{"compound": "monoclinic Zn2GeO3", "space_group": "P2_1/c, no. 14", "method": "DFT-r2SCAN", "crystallographic density Dx [g/cm³]": 5.10, "formation energy with respect to competing phases [meV atom⁻¹]": 50, "cohesion energy [eV per atom]": 4.08}
{"compound": "SrFe4Si2P2", "space_group": "I4/mmm", "method": "DFT-r2SCAN", "formation energy [eV per atom]": -0.44}
{"compound": "TiFeNiAl", "space_group": "F-43m", "method": "DFT-r2SCAN", "cell volume per atom [Å³ per atom]": 12.5}
{"compound": "Ni9N", "space_group": "I4/mmm", "method": "DFT-r2SCAN", "remark": "the magnetic order is undecided", "magnetization M [μB per atom]": 0.00}
{"compound": "monoclinic Cu2VO5", "space_group": "C2/m, no. 12", "method": "DFT-r2SCAN", "largest atomic magnetic moment [Bohr magnetons]": 0.80, "saturation magnetisation μ_0M_s [T]": 0.00, "energy change from FM to the most stable non-FM ordering [meV per magnetic atom]": -20}
{"compound": "orthorhombic Cu2ZnFeAl3Te8", "space_group": "Cmm2, no. 35", "system": "(001) surface", "method": "r2SCAN+rVV10", "remark": "may be polar", "surface energy σ [J/m^2]": 0.41}
{"compound": "orthorhombic ordered Cr2Se1.5S1.5", "space_group": "Cmc2_1, no. 36", "method": "r2SCAN+rVV10", "cell volume per atom [Å³ per atom]": 18.4}
{"compound": "Nb3MoMn8Sn4", "space_group": "Pm-3m", "method": "DFT-r2SCAN", "modulus of rigidity (G) [GPa]": 45, "elastic modulus (E) [GPa]": 120}
{"compound": "tetragonal LiBeP", "space_group": "P4/nmm, no. 129", "method": "diffusion Monte Carlo on cohesion (with LDA's fixed nodes)", "E_coh (DMC) [eV per atom]": 3.40}
{"compound": "Sr2Ca3O5", "space_group": "P4/nmm", "method": "DFT-r2SCAN", "magnetization M [μB per atom]": 0.00}
{"compound": "trigonal Fe2RuO5", "space_group": "P-3c1, no. 165", "method": "r2SCAN+U", "formation energy [eV per atom]": -1.47}
{"compound": "triclinic VAsO5", "space_group": "P1, no. 1", "method": "DD-r2SCANH with spin-orbit coupling", "calculated band gap Eg [eV]": 4.32}